Computed values

1. an adlayer of Al(CH3) on Al-terminated Ni2Al3(10-11), 1.21 nm² cell: rev-vdW-DF2 (remark: not checked against measurements) ΔEf per adsorbate at 10.8 nm^-2 vs. Al(s), CH₄(g), H₂(g), mean 0.47 eV
2. α-AlF₃(011̄2) with one extra AlF₃ formula unit, ligand transfer F* + HI → I* + HF, which hands I to the added Al atom (originally bonded to 5 F), in-plane supercell area: 1.92 nm2: r2SCAN+rVV10 equilibrium length of the newly formed I-Al bond in the optimized product structure 2.44 Å
3. a shorted capacitor of polar (Pca21) HfO2 (001) between RhAl(110) electrodes, 8 cation planes thick, CsCl-type RhAl strained to fit the film, abrupt single-domain model, polarization counted from cubic fluorite, polarized from bottom to top, with one O moved from the film's outermost layer into the electrode at the bottom interface, one per 79 Å², neutral cell, planes counted from the interface that the polarization points away from: r2SCAN+rVV10 (remark: not checked against measurements; an electrode reconstructed) average cation Bader charge in cation layer 7 2.65 e, average cation Bader charge in cation layer 8 2.40 e
4. rutile tin(IV) oxide, Fe_Sn center, orientation-averaged, defect charge -1, spin moment 5 μB, concentration 1·10²⁰ cm⁻³, neglecting scattering by free electrons and holes: PBEsol (partly with r2SCAN force constants) + T-matrix and Boltzmann transport (remark: the same calculation in r2SCAN missed its lab check on dopants that give free carriers; the defect's scattering is probably a little low; leaves out scattering by the defect's spin or reorientation) lattice thermal conductivity κL at room temperature including only the force-constant perturbation of the defect 33.2 W/mK
5. interstitial H in the GeO₂/Ge(110) interface region, 4.8 Å deep in the amorphous GeO₂ measured from interface #2, number of O bonds 1 for charge +1 e and 1 for charge -1 e: HISS (remark: one site in one model; a metastable level in HSE06; the H stays a proton, with its electrons on the stack's own atoms; its depth differs with its charge; the same calculation in HSE06 missed its lab check) ε(0/-1) − E_VBM, Ge 0.66 eV
6. Ta(110) with its terrace covered by 3.3 F per nm², etch step *TaOF + *F → TaOF2(g) (the Ta is an adatom, and takes F from the terrace), in-plane supercell area: 1.23 nm2: RPBE//r2SCAN+rVV10 (remark: not checked against measurements; its electronic state is in doubt; the open-shell product is less sure) product desorption energy 2.56 eV
7. β-trisilicon tetranitride, Va_N-Hf_Si pair, charge -2, spin 1/2, on the N site with 3 Si at a mean 1.74 Å, about Cs symmetry, nucleus: Si with 4 N at 1.71 to 1.75 Å, 5.2 Å from the atom with the most spin, mean of 2 alike: DFT-HSE06 net unpaired spin inside the atomic Voronoi polyhedron 0.002 electrons, spin-up minus spin-down s occupation in the atom's PAW sphere 0.001 electrons, Np↑ − Np↓ in the atom's PAW sphere 0.001 electrons
8. the reactant complex of the gas-phase abstraction Sc(Me-amd)3 + H → Sc(CH3NC(CH2)NCH3)(Me-amd)2 + H2, doublet; Me-amd: N,N'-dimethylacetamidinate: ωB97M-V//ωB97X-D3(BJ) (remark: not checked against measurements) ΔH(298 K) relative to separated reactants 0.9 kJ mol⁻¹
9. polar o-HfO₂ with 12.5% of the cations replaced by Ce, (001) film biaxially strained by -2%, one Hf₂₈Ce₄O₆₄ SQS, P reversal in 32 f.u., lowest path found, path unconstrained: DFT-r2SCAN (remark: not checked against measurements) energy barrier for polarization reversal 43.0 meV per formula unit
10. silanol-terminated SiO₂ (α-cristobalite, (101) face) with 4.9 single ≡Si–OH sites per nm², O atom (in CoHO2; bonded to H and O) of the adsorbed product of the step O-Co(C5H5)* + H2O2 → O-Co(OOH)* + CpH (earlier: CoCp2 binds at O-H and loses Cp as CpH), coverage = 0.61/nm2: HSE06 ΔSCF on r2SCAN+rVV10 geometries (remark: not checked against measurements; the product may have lower forms) O 1s binding energy shift relative to the O atom bonded to H and O in gas-phase H₂O₂ -2.29 eV
11. reaction Cu(hfac)(cod)* → Cu(CF3C(O)CC(CF3)O)(cod)* + H* on Al-terminated θ-CuAl2(001) precovered with 1.6 hfac per nm², 1.83 nm² cell, cod: 1,5-cyclooctadiene, hfac: hexafluoroacetylacetonate: r2SCAN+rVV10//rev-vdW-DF2 (remark: the same calculation in rev-vdW-DF2 missed its lab check on clean surfaces' barriers; the surface itself rearranges; the layer rearranges into a higher form than its reference, and a lower one may exist) energy of the activated complex relative to the reactant in the gas phase -0.69 eV
12. additional germanium atom in the amorphous Ni₅₀Ta₅₀ matrix, relaxed from the largest voids, site-averaged: PBEsol on r2SCAN geometries (remark: the same calculation in r2SCAN missed its lab check; a learned potential made the glass; single hops understate the barrier to diffusion) lowest barrier for a single hop 1.21 eV
13. argutite (germanium(IV) oxide), vanadium substitutional on germanium, charge -1, spin 1, about D2h symmetry, nucleus: O with 3 Ge at 1.86 to 1.93 Å, 3.46 Å from the atom with the most spin, mean of 4 alike: DFT-HSE06 principal component of A(¹⁷O) with the smallest absolute value -1.40 MHz, intermediate-magnitude principal value of the ¹⁷O hyperfine tensor -1.74 MHz, principal component of A(¹⁷O) with the largest absolute value -2.34 MHz, core spin-polarisation contribution to A_iso(¹⁷O) 0.09 MHz
14. wurtzite gallium mononitride (space group P6₃mc, No. 186), S_N-Li_Ga pair, charge 0, spin 1/2, about Cs symmetry, nucleus: N with 4 Ga at 1.94 to 1.96 Å, 3.0 Å from the atom with the most spin, mean of 2 alike: DFT-HSE06 smallest-magnitude principal value of the ¹⁴N hyperfine tensor 1.20 MHz, ¹⁴N A-tensor eigenvalue of intermediate magnitude 1.21 MHz, largest-magnitude principal component of the nitrogen-14 hyperfine interaction 8.32 MHz, core contribution to A_iso(¹⁴N) -2.28 MHz
15. reaction Ti(CH3CH(CH3)O)2* → Ti(CH3CH(CH2)O)(CH3CH(CH3)O)* + H* on Si/Ti-terminated Ti5Si3(0001): harmonic transition-state theory on optB88-vdW//rev-vdW-DF2 (remark: the same calculation in rev-vdW-DF2 missed its lab check on barriers; the program warned about an electronic state) log10(k1/s⁻¹), forward step, T = 200 °C 7.3, log10(k1/s⁻¹), forward step, T = 300 °C 8.2, log10(k1/s⁻¹), forward step, T = 400 °C 8.8, log10 of the reverse reaction rate per site in s⁻¹ at unit coverages and 300 °C -4.8
16. amorphous In-Ga-Zn-O (In:Ga:Zn = 1:1:4), Zn atom (bonded to 4 O; 3.44 Å from the defect) at an O vacancy (charge +2; the missing O was bonded to 4 Zn; nearest metals Zn at 1.9 Å, Zn at 2.0 Å, Zn at 2.2 Å, Zn at 2.5 Å and Zn at 3.4 Å): DFT-r2SCAN (remark: such values missed their lab check; a learned potential made the glass; includes a lasting rearrangement of the glass) ⁶⁷Zn quadrupolar coupling constant C_Q 22.9 MHz, electric field gradient asymmetry parameter 0.64
17. IGZO (ZnInGaO₄) (space group R3m, No. 160), Co_In center, chemical potentials referenced to the elemental phases: r2SCAN with HSE06 band edges (remark: not checked against measurements) E_form (EF at midgap) 2.19 eV, most stable charge state with the Fermi level at midgap 0.00 e
18. amorphous InZnO_x (In/Zn = 1/3), O atom (bonded to 1 In and 3 Zn; 3.21 Å from the defect) at interstitial H (charge -1; as H on metal; nearest metals In at 1.8 Å, Zn at 2.5 Å, Zn at 2.6 Å, Zn at 2.7 Å and Zn at 3.2 Å): DFT-r2SCAN (remark: such values missed their lab check; a learned potential made the glass; usually not the lowest form at this charge) ¹⁷O quadrupolar coupling constant C_Q -2.43 MHz, electric field gradient asymmetry parameter 0.62
19. amorphous InGaO_x (In/Ga = 3/1), metal with a share of the trapped electrons at an O vacancy holding one H (charge -1; with two electrons trapped on metals): DFT-r2SCAN (remark: such values missed their lab check, which had only other elements; a learned potential made the glass; most sites may ionize in a larger cell; some sites aren't minima in HSE06; some sites include a lasting rearrangement of the glass; most sites are probably less stable than at charge +1) mean absolute nuclear quadrupole coupling constant C_Q of indium-115 across 25 sites where that atom is indium 250 MHz, min. absolute ¹¹⁵In QCC (C_Q, 25 In sites) 81 MHz, maximum magnitude of the ¹¹⁵In quadrupolar coupling constant C_Q over 25 In sites 502 MHz, standard deviation (1σ) of the magnitude of the ¹¹⁵In quadrupolar coupling constant C_Q over 25 In sites 103 MHz, unsigned ¹¹⁵In QCC (C_Q), avg. of the 3 sites with In–O CN of 3 336 MHz, unsigned ¹¹⁵In QCC (C_Q), avg. of the 14 sites with In–O CN of 4 253 MHz
20. bilayer of a-Al₂O₃ on top of a-InGaZnO₄, added Cl atom (bonded to 3 Al at 2.26 to 2.44 Å; 5.2 Å into the amorphous Al2O3 from the interface) at an O vacancy with added Cl (charge +1; 5.2 Å into the amorphous Al2O3 from the interface) in a stack: HSE06 ΔSCF (remark: atoms' shifts narrowly missed their lab check; one small model of the interface) core-level Cl 2p3/2 binding energy (on a scale that puts the mean O 1s line of the amorphous Al2O3 at 531 eV, calibrated to one measured line of each element) 200.50 eV
21. surface reaction CH(ad) → C(ad) + H(ad) on Rh(211) with coadsorbed carbon at 5.6 atoms/nm², periodic surface cell of 1.07 square nanometres: RPBE//rev-vdW-DF2 (remark: the layer rearranges into a lower form than its reference; the layer has a lower arrangement that the search missed; the surface itself rearranges; counts from the reactant's rearranged layer) activation energy (Ea) relative to the adsorbed reactant state 1.20 eV, reverse activation energy relative to the separately adsorbed products 0.66 eV
22. gaseous La(OMe), name: methoxolanthanum: G0W0@ωB97X-D3(BJ)//ωB97X-D3(BJ) (remark: not checked against measurements) IE of occupied level 7, numbered from the top with degenerate levels merged 26.4 eV, IE of occupied level 8, numbered from the top with degenerate levels merged 30.6 eV
23. zinc-blende aluminium antimonide, N_Sb center, 1 × 10²⁰ cm⁻³ defects in the -1 charge state, 1 unpaired electron each, excluding scattering by free carriers: r2SCAN + T-matrix and Boltzmann transport (remark: this method missed its lab check on dopants that give free carriers; the defect's scattering is probably a little low; leaves out scattering by the defect's spin or reorientation) kL (T = 200 K) 31.5 W/mK, kL (T = 400 K) 18.9 W/mK, kL (T = 600 K) 13.9 W/mK
24. cubic gallium monoarsenide, Pd_Ga center, charge 0, spin 3/2, about Td symmetry, nucleus: As with 3 Ga at 2.45 Å and 1 Pd at 2.46 Å, 2.46 Å from the atom with the most spin, mean of 4 alike: r2SCAN on HSE06 geometries (remark: the ground state is unsure) ⁷⁵As nuclear quadrupole coupling constant 9.36 MHz, net unpaired spin inside the atomic Voronoi polyhedron 0.268 electrons
25. (2×2)-O_hcp/Ru(0001) at θ_O = 0.25, Si atom (bonded to 2 F, and to O and Ru of the surface) of intact adsorbed SiF2, coverage = 0.99/nm2: r2SCAN+rVV10 (remark: a bond of the surface opens) bond distance R(Si–F) 1.59 Å, length of the Si-O bond to the substrate 1.67 Å, length of the Si-Ru bond to the substrate 2.39 Å, Δz above the uppermost heavy atom of the adsorbate-free surface 0.9 Å
26. tetragonal P42/nmc phase of HfO₂ with selenium on 1.56% of the anion sites, no external stress, supercell composition Hf₃₂O₆₃Se: DFT-PBEsol (remark: not checked against measurements; the tetragonal cell is distorted, and is tetragonal only on average; the cell is held, and may deform if free) ε∞ (mean) 5.13
27. bare Si(100), with buckled dimers (p(2×2)), one impact of a neutral 75 eV Ar atom, incident along the normal, aimed at a point 0.1 Å from the middle of the widest gap between the top atoms, on a line that passes 2.00 Å from Si 1.4 Å below the top and 0.10 Å from Si 2.7 Å below the top, slab at 0 K, depths below the host's highest atom, negative above it: r2SCAN molecular dynamics (remark: one trajectory, not a mean) shortest projectile–atom distance in the 0.7 fs snapshot 3.79 Å, shortest projectile–atom distance in the 4.1 fs snapshot 3.46 Å, shortest projectile–atom distance in the 7.5 fs snapshot 3.06 Å, shortest projectile–atom distance in the 10.9 fs snapshot 2.61 Å, shortest projectile–atom distance in the 14.4 fs snapshot 2.25 Å, shortest projectile–atom distance in the 18 fs snapshot 1.64 Å
28. a rearranged form of bare monoclinic ZrO2(001), after adsorbing 8.4 HCl per nm², 1.07 nm² cell: r2SCAN+rVV10 (remark: a rebuilt layer, which a real surface needn't reach) mean net Bader charge before modification, lifted surface Zr atoms bonded to 4 added Cl atoms 2.61 e, mean Bader charge of lifted surface Zr bonded to 4 Cl from the added atoms, after modification 2.51 e, Zr–O bond length before modification, averaged over the intact back bonds of raised surface Zr bonded to 4 added Cl 1.976 Å, mean d(Zr–O) of intact back bonds after modification (lifted surface Zr bearing 4 added Cl) 2.175 Å
29. SiO2 on Si0.75Ge0.25(001) strained to Si, Si dangling bond (backed by two Si and one Ge, a centre of the Pb family) with Al in place of the Si near the interface, 0.9 Å into the Si0.75Ge0.25 from interface 1: DFT-r2SCAN (remark: one site in one model; not checked against measurements) passivation reaction energy (negative if exothermic) exchanging atoms with fcc Al and Si (Fermi level at mid-gap of Si0.75Ge0.25) 0.03 eV
30. CHCHCCC(ads) → C₂H₂(ads) + CCC(ads) on mixed-terminated (Co/Si) CoSi₂(110): harmonic transition-state theory on optB88-vdW//rev-vdW-DF2 (remark: the same calculation in rev-vdW-DF2 missed its lab check on barriers; a much lower path may exist) log10(k1/s⁻¹), forward step, T = 200 °C -8.1, log10(k1/s⁻¹), forward step, T = 300 °C -4.4, log10(k1/s⁻¹), forward step, T = 400 °C -1.7, log10 of the reverse reaction rate per site in s⁻¹ at unit coverages and 300 °C 4.6
31. surface reaction Al(dmap)I2* -> AlI₂* + dmap* over the Al-terminated (100) surface of NiAl, dmap: 1-dimethylamino-2-propoxide: harmonic transition-state theory on rev-vdW-DF2 (remark: this method missed its lab check on barriers; an adsorbate has partly split; close to its periodic image, so may depend on the cell's size) log10 of the reverse reaction rate per site in s⁻¹ at unit coverages and 300 °C 6.6
32. uncovered (100) face of Si₀.₅Ge₀.₅, reconstructed into asymmetric dimers with primitive (2×2) periodicity, C atom (bonded to 2 H and C, and to Si of the surface) of intact adsorbed C2H4, coverage = 0.82/nm2: r2SCAN ΔSCF on r2SCAN+rVV10 geometries (remark: one random arrangement of the alloy) binding energy Eb of the carbon 1s level with respect to the vacuum level of the surface without adsorbates (calibrated to one measured line) 288.74 eV